Calculated properties

- orthorhombic V₂BaO₆ (space group C222, No. 21), (131) surface plane: DFT-r2SCAN surface energy 0.59 J/m2
- orthorhombic Hf₂Se₃ (space group Fddd, No. 70), (001) surface plane: DFT-r2SCAN work function 4.02 eV
- orthorhombic HfSc₂CoO₆ (space group Ibca, No. 73): r²SCAN+U (remark: the magnetic order is undecided) largest atomic moment 2.63 μB, magnetisation 0.00 T, lead of parallel spins over the best other order -1 meV per magnetic atom
- double perovskite ReBa₂NaO₆: DFT-HSE06 calculated least direct gap 3.35 eV, calculated band gap with spin-orbit coupling 3.27 eV
- rhombohedral Tl₂Zr₃B₄ (space group R3̄m, No. 166): DFT-r2SCAN magnetic moment 0.00 μB/atom
- monoclinic NaSi₁₀As₄ (space group C2/m, No. 12): DFT-r2SCAN formation energy -0.06 eV/atom
- rhombohedral Ta₃TiHg₃TlO₁₄ (space group R3̄m, No. 166): r²SCAN+rVV10 magnetic moment 0.00 μB/atom
- rhombohedral Zn₃TeO₆ (space group R3̄, No. 148): DFT-r2SCAN formation energy -1.44 eV/atom